We ran PET-OMAD-S (machine-learned potential) on rhombohedral Nb3Ta2V (R-3m) and found that its shear modulus (Hill average) is 34.02 GPa, its Young's modulus (Hill average) is 95.68 GPa, its highest zone-centre vibration of the computed cell is 334.3 cm⁻¹, its energy of mixing from TaV2 and TaNb2 in the Fd-3m structure is 31.47 meV/atom, its Poisson's ratio (Hill average) is 0.406 and its longitudinal speed of sound in a polycrystal is 4.402 km/s.
We ran GGA-PBEsol on tetragonal AlGa2Zr (P4/mmm) and found that its resistivity times mean free path, ρλ (in the basal plane) is 8.632 10⁻¹⁶ Ω m², its resistivity times mean free path, ρλ (along c) is 9.208 10⁻¹⁶ Ω m², its Poisson's ratio (Hill average) is 0.312, its longitudinal speed of sound in a polycrystal is 5.110 km/s, its transverse speed of sound in a polycrystal is 2.670 km/s and its elastic Debye temperature is 347.9 K.
We ran GGA-PBEsol on RhCuAl (P-3m1) and found that its lowest optical phonon at the zone centre (negative if imaginary) is 128.0 cm⁻¹.
We ran PET-OMat-S (machine-learned potential) on tetragonal Ga2MgSe4 (P-42m) and found that its shear modulus (Hill average) is 20.35 GPa, its Young's modulus (Hill average) is 51.77 GPa, its elastic constant C11 is 58.83 GPa, its elastic constant C12 is 38.72 GPa, its elastic constant C13 is 24.28 GPa and its elastic constant C33 is 52.63 GPa.
We ran r²SCAN+D3(BJ) on rhombohedral AlTe (R-3m) (biaxial ε∥ = -0.75%, (0001) plane) and found that its volume is 31.0 Å³ per atom.
We ran r²SCAN on hexagonal Al3CuIrNiZr3 (P-6) and found that its calculated band gap is 0.00 eV.
When CdZn4Se3Te2 (Imm2) is calculated with PET-OMat-S (machine-learned potential), the bulk modulus is 47 GPa.
We ran r²SCAN+rVV10 on tetragonal Nb2S (P4/nmm) (uniaxially strained by +3% along [110]) and found that its volume is 17.4 Å³ per atom.
When cubic AuCa2P (Fm-3m) is calculated with vdW-DF3-opt2, the lowest optical phonon at the zone centre (negative if imaginary) is 89.03 cm⁻¹.
We ran GGA-PBEsol on rhombohedral F6Li2MoNa (R-3) (uniaxially strained by +1.5% along [0001]) and found that its largest spin moment on one atom is 1.920 μB, its energy relative to the unstrained cell is 0.639 meV/atom and its uniaxial stress, positive in tension is 1.156 GPa.
We ran r²SCAN+rVV10 on monoclinic ordered SbSe0.5S1.5 (Cm) and found that its mean electron mass is 0.28 electron masses.
When trigonal Ag2BaMgO8V2 (P-3) (uniaxially strained by +2.25% along [1-100]) is calculated with GGA-PBEsol, the volume is 13.4 Å³ per atom.
We ran GGA-PBEsol on tetragonal YC2 (I4/mmm) (+2% biaxial strain in the (001) plane, other dimensions held) (remark: without LO-TO splitting) and found that its top optical phonon is 1651 cm⁻¹.
We ran r²SCAN on orthorhombic IrTaZn (Imm2) (in the TaIrAu lattice) and found that its density of states within about 0.2 eV of the Fermi level is 0.673 states/eV per atom, its mean Fermi velocity is 3.890 10⁵ m/s, its Drude plasma energy (mean over directions) is 4.444 eV and its resistivity times mean free path, ρλ (mean over directions) is 11.14 10⁻¹⁶ Ω m².
When tetragonal ordered Li3Sb0.5As0.5 (P4/mmm) is calculated with r²SCAN, the energy of mixing from Li3Sb and Li3As in the Fm-3m structure is 12.09 meV/atom.
We ran DFT-LDA on monoclinic AlAs3In2 (Cm) and found that its volume is 21.3 Å³ per atom.
We ran MACE-MPA-0 (machine-learned potential) on tetragonal CHfInSc2 (P4/mmm) (uniaxially strained by +1% along [110]) and found that its volume is 18.7 Å³ per atom.
When tetragonal HfN2Zn (I4_1/amd) is calculated with DFT-LDA (remark: without LO-TO splitting), the top optical phonon is 580 cm⁻¹.
When orthorhombic Cs2I2KNaO (Immm) (biaxial ε∥ = +2.4%, (001) plane) is calculated with GGA-PBEsol, the volume is 38.0 Å³ per atom.
When triclinic Cl3I3In2Pb (P1) is calculated with GGA-PBEsol, the static permittivity is 15.0.
We ran r²SCAN on monoclinic CsO3 (P2_1) and found that its mean distance from the Cs site to its 10 nearest neighbours is 3.222 Å.
When rhombohedral BiCsF6Rb2 (R3) (biaxial ε∥ = +0.5%, (0001) plane) is calculated with r²SCAN (remark: without LO-TO splitting), the top optical phonon is 426 cm⁻¹.
We ran PBEsol+DMFT on L12 FePd3 (biaxial ε∥ = +4.5%, (110) plane) and found that its largest lasting moment of a d shell in the paramagnet is 3.043 μB and its largest instantaneous moment of a d shell is 3.134 μB.
When hexagonal Pd2Sc3Zn3 (P-62m) is calculated with r²SCAN, the density is 6.278 g/cm³ and the mean distance to the nearest neighbour is 2.721 Å.